bare Mo(110) surface, I atom (bonded to 3 Mo of the surface; one of 2 alike) of reacted SiH2I2 (split into Si (on Mo), 2 × H (on Mo) and 2 × I (on Mo)), coverage 0.89 per nm² / r2SCAN+rVV10 (remark: other products may be lower) / shortest I–Mo bond length to the surface 2.83 Å / maximum I–Mo bond distance to the substrate 2.92 Å / height above the topmost non-hydrogen atom of the adsorbate-free surface 2.3 Å